DFT results

AlSb | LDA | theoretical band-gap energy 1.18 eV; vs measured: band gap = 1.65 eV (zincblende)